Computed values

- La6InGa [P-6m2]: DFT-r2SCAN volume 31.4 Å³/atom
- AlB2O6Sr [R-3], at 4 GPa: DFT-PBEsol volume 10.4 Å³/atom